First-principles data

compound, symmetry, system, method, result
Pt₄Ag intermetallic, #12, "(001) face, thickness t = 6.0 Å", DFT-r2SCAN, density of states N(E) averaged over approximately EF ± 0.2 eV 1.400 states/eV per atom
TiRh₂Al₃ intermetallic, #123, -, DFT (LDA), density of states N(E) averaged over approximately EF ± 0.2 eV 0.418 states/eV per atom
TiCo₄Ge₆ (titanium cobalt germanide), #121, "(100) face, thickness t = 9.1 Å", DFT-HSE06, density of states N(E) averaged over approximately EF ± 0.2 eV 0.180 states/eV per atom; spin polarization P close to the Fermi level -2.36 %; largest local spin magnetic moment μ_spin 1.972 μ_B
Sc2Hf2Zr, R-3m, "(10-11) surface, 8.2 Å film", DFT-PBEsol, density of states N(E) averaged over approximately EF ± 0.2 eV 1.415 states/eV per atom